Task: estimate the r²SCAN+rVV10 result for isolated Fe atom on defective free-standing ML GaS (one V_S, upper face) (at its adsorption site for approach from above) (remark: this method missed its lab check).
Answer: z coordinate relative to the sheet's mid-plane 2.63 Å

Task: estimate the rev-vdW-DF2 result for isolated Mg atom on defective free-standing ML 1H-TaS2 (one V_S, upper S sublayer) (at its adsorption site for approach from above) (remark: the same calculation in r2SCAN+rVV10 missed its lab check).
Answer: z coordinate relative to the sheet's mid-plane 2.28 Å

Q: What does r²SCAN+rVV10 give for one Mn atom on free-standing monolayer 1H-WS2 with two neighbouring S vacancies in the upper face (at the transition state for passing through)?
A: The z coordinate relative to the sheet's mid-plane is 0.17 Å, the q_Bader(Mn) is 0.48 e, the Hirshfeld spin moment of Mn is 1.72 μB, the total magnetisation is 1 μB, the distance of closest approach between Mn and S atoms is 2.25 Å and the distance of closest approach between Mn and W atoms is 2.26 Å.

Task: estimate the r²SCAN+rVV10 result for isolated Rh atom on defective free-standing ML 1H-MoSe2 (one V_Se, upper Se sublayer) (adsorption minimum, atom coming from beneath the sheet) (remark: this method missed its lab check).
Answer: z coordinate relative to the sheet's mid-plane -2.80 Å

Task: estimate the r²SCAN+rVV10 result for one Fe atom on a free-standing octahedral (1T) PtS2 monolayer missing one S atom from its upper face (at the saddle point for penetration through the sheet).
Answer: z coordinate relative to the sheet's mid-plane 0.38 Å, q_Bader(Fe) 0.96 e, Hirshfeld spin moment of Fe 3.38 μB, total magnetisation 4 μB, distance of closest approach between Fe and Pt atoms 2.31 Å and distance of closest approach between Fe and S atoms 2.40 Å

Task: estimate the r²SCAN+rVV10 result for isolated In atom on defective free-standing ML InSe (one V_Se, upper face) (at its adsorption site for approach from above) (remark: this method missed its lab check).
Answer: z coordinate relative to the sheet's mid-plane 4.29 Å

Task: estimate the r²SCAN+rVV10 result for one Na atom on free-standing monolayer 1H-WSe2 with one Se vacancy in the upper face (where it lands from below) (remark: this method missed its lab check).
Answer: z coordinate relative to the sheet's mid-plane -3.77 Å

Task: estimate the r²SCAN+rVV10 result for single Cs atom on freestanding monolayer h-BN with one N vacancy (at its adsorption site for approach from above) (remark: this method missed its lab check).
Answer: z coordinate relative to the sheet's mid-plane 2.88 Å

Task: estimate the r²SCAN+rVV10 result for one W atom on free-standing monolayer 1H-MoS2 with one S vacancy in the upper face (at the transition state for passing through).
Answer: z coordinate relative to the sheet's mid-plane 0.29 Å, q_Bader(W) 0.98 e, Hirshfeld spin moment of W 0.04 μB, total magnetisation 0 μB, distance of closest approach between W and S atoms 2.32 Å and distance of closest approach between W and Mo atoms 2.39 Å

Task: estimate the r²SCAN+rVV10 result for single Cr atom on freestanding monolayer h-BN with one N vacancy (adsorption minimum, atom coming from beneath the sheet) (remark: this method missed its lab check).
Answer: z coordinate relative to the sheet's mid-plane -1.61 Å

Task: estimate the r²SCAN+rVV10 result for one Ni atom on a free-standing octahedral (1T) SnS2 monolayer missing one S atom from its upper face (at its adsorption site for approach from above) (remark: this method missed its lab check).
Answer: z coordinate relative to the sheet's mid-plane 1.87 Å

Task: estimate the r²SCAN+rVV10 result for Sn adatom on a free-standing 1H-WS2 monolayer with a nearest-neighbour S divacancy in the top layer (adsorption minimum, atom coming from beneath the sheet) (remark: this method missed its lab check).
Answer: z coordinate relative to the sheet's mid-plane -3.71 Å

Q: What does r²SCAN+rVV10 give for isolated Ir atom on defective free-standing ML 1H-WS2 (one V_S, upper S sublayer) (at the saddle point for penetration through the sheet)?
A: The z coordinate relative to the sheet's mid-plane is 0.10 Å, the q_Bader(Ir) is -0.56 e, the Hirshfeld spin moment of Ir is 0.34 μB, the total magnetisation is 1 μB, the distance of closest approach between Ir and S atoms is 2.25 Å and the distance of closest approach between Ir and W atoms is 2.29 Å.

Q: What does r²SCAN+rVV10 give for isolated Cs atom on defective free-standing ML 1H-WS2 (one V_S, upper S sublayer) (at the saddle point for penetration through the sheet)?
A: The z coordinate relative to the sheet's mid-plane is -0.69 Å, the q_Bader(Cs) is 0.55 e, the Hirshfeld spin moment of Cs is 0.05 μB, the total magnetisation is 1 μB, the distance of closest approach between Cs and W atoms is 2.60 Å and the distance of closest approach between Cs and S atoms is 2.64 Å.

Task: estimate the r²SCAN+rVV10 result for one Mo atom on free-standing monolayer 1H-WSe2 with one Se vacancy in the upper face (where it lands from below) (remark: this method missed its lab check).
Answer: z coordinate relative to the sheet's mid-plane -3.51 Å

Task: estimate the r²SCAN+rVV10 result for isolated Ca atom on defective free-standing ML 1H-MoS2 (one V_S, upper S sublayer) (adsorption minimum, atom coming from beneath the sheet) (remark: this method missed its lab check).
Answer: z coordinate relative to the sheet's mid-plane -3.26 Å